r²SCAN run on orthorhombic CaRe4Si2 in Cmmm finished: theoretical density = 11.81 g/cm³, energy relative to competing phases = 53 meV atom⁻¹, cohesive energy per atom = 6.24 eV per atom, density of states at the Fermi level = 0.72 per eV per atom
r²SCAN run on orthorhombic Li2Zn4O5 in Pnnm finished: theoretical density = 4.92 g/cm³, energy relative to competing phases = 12 meV atom⁻¹, cohesive energy per atom = 3.84 eV per atom
r²SCAN+rVV10 run on orthorhombic HgGaAsS in Pmn21 finished: theoretical density = 6.58 g/cm³, cohesive energy per atom = 2.84 eV per atom
r²SCAN run on monoclinic magnesium antimonide in C2/m finished: theoretical density = 3.70 g/cm³, energy relative to competing phases = 15 meV atom⁻¹, cohesive energy per atom = 2.55 eV per atom [measured: Mg3Sb2 (P-3m1): density 4.088 g/cm³ (298 K)]
r²SCAN+U run on monoclinic V2P2O7 in P21/c finished: theoretical density = 3.75 g/cm³, energy relative to competing phases = 16 meV atom⁻¹
rev-vdW-DF2 run on InMoS3 in P312 finished: theoretical density = 4.76 g/cm³, energy relative to competing phases = 29 meV atom⁻¹
r²SCAN run on monoclinic mercury sulfide in C2/c finished: theoretical density = 7.58 g/cm³, energy relative to competing phases = 10 meV atom⁻¹, cohesive energy per atom = 1.94 eV per atom [measured: HgS (cinnabar, P3121): density 8.1 g/cm³; HgS (phase not stated): cohesive energy 398.3 kJ/mol (enthalpy of atomisation at 298 K)]
r²SCAN+rVV10 run on PtSiS3 in C2/m finished: theoretical density = 5.08 g/cm³, energy relative to competing phases = 36 meV atom⁻¹, cohesive energy per atom = 4.66 eV per atom
r²SCAN run on monoclinic MnSiP5 in C2/m finished: theoretical density = 3.74 g/cm³, energy relative to competing phases = 35 meV atom⁻¹, cohesive energy per atom = 3.81 eV per atom
r²SCAN+rVV10 run on tetragonal HgZnTe2 in I-42d finished: theoretical density = 6.94 g/cm³, energy relative to competing phases = 3 meV atom⁻¹, cohesive energy per atom = 2.20 eV per atom
r²SCAN run on marcasite-type osmium diantimonide finished: theoretical density = 11.07 g/cm³, energy relative to competing phases = -61 meV atom⁻¹, cohesive energy per atom = 4.46 eV per atom [measured: density 11.31 g/cm³ (loellingite)]
r²SCAN run on hexagonal YZrNbB6 in P6mm finished: theoretical density = 6.00 g/cm³, energy relative to competing phases = 15 meV atom⁻¹, cohesive energy per atom = 6.80 eV per atom, density of states at the Fermi level = 0.12 per eV per atom
r²SCAN+rVV10 run on hexagonal ScZr2N3 in P63/mmc finished: theoretical density = 6.26 g/cm³, energy relative to competing phases = 125 meV atom⁻¹, cohesive energy per atom = 7.10 eV per atom, density of states at the Fermi level = 0.22 per eV per atom
r²SCAN+U run on rhombohedral Na3SrFe2(PO4)3 in R-3c finished: theoretical density = 3.53 g/cm³
r²SCAN+rVV10 run on Sc7InSn4Se16 in R3m finished: theoretical density = 5.08 g/cm³, energy relative to competing phases = 92 meV atom⁻¹, cohesive energy per atom = 4.53 eV per atom
r²SCAN run on CsCl-type HfOs finished: theoretical density = 17.93 g/cm³, energy relative to competing phases = -236 meV atom⁻¹, cohesive energy per atom = 8.01 eV per atom, density of states at the Fermi level = 0.13 per eV per atom
r²SCAN run on P2O5 in C2/c finished: theoretical density = 3.57 g/cm³, energy relative to competing phases = 63 meV atom⁻¹, cohesive energy per atom = 5.03 eV per atom [measured: P4O10 (phase not stated): density 2300 kg/m³ (298 K), cohesive energy 1612.8 kcal/mol (crystalline, atomization enthalpy at 298 K, thermochemical enthalpies)]
r²SCAN run on cubic TiFeCo2 in Fm-3m finished: theoretical density = 7.46 g/cm³, energy relative to competing phases = 7 meV atom⁻¹, cohesive energy per atom = 5.01 eV per atom, density of states at the Fermi level = 0.46 per eV per atom
r²SCAN run on BaNi2P4 in Immm finished: theoretical density = 5.12 g/cm³, energy relative to competing phases = -16 meV atom⁻¹, cohesive energy per atom = 4.31 eV per atom, density of states at the Fermi level = 0.27 per eV per atom
r²SCAN+rVV10 run on hexagonal lead telluride in P63/mmc finished: theoretical density = 8.09 g/cm³, energy relative to competing phases = 14 meV atom⁻¹, cohesive energy per atom = 3.28 eV per atom [measured: PbTe (Fm-3m): cohesive energy 465 kJ/mol (heats of formation); PbTe (rock salt, Fm-3m): density 8.164 g/cm³]
r²SCAN+U run on orthorhombic CaCo2Sb2O8 in Cmce finished: theoretical density = 5.18 g/cm³, energy relative to competing phases = 196 meV atom⁻¹
r²SCAN run on monoclinic CaNi5O10 in C2/m finished: theoretical density = 4.38 g/cm³, energy relative to competing phases = 19 meV atom⁻¹, cohesive energy per atom = 4.63 eV per atom
r²SCAN+rVV10 run on tetragonal IrPdPt in P4/nmm finished: theoretical density = 18.70 g/cm³, energy relative to competing phases = 20 meV atom⁻¹, cohesive energy per atom = 6.06 eV per atom, density of states at the Fermi level = 1.32 per eV per atom
r²SCAN run on tetragonal KMnTe2 in I-4m2 finished: theoretical density = 4.31 g/cm³, energy relative to competing phases = 127 meV atom⁻¹, cohesive energy per atom = 2.90 eV per atom, density of states at the Fermi level = 0.38 per eV per atom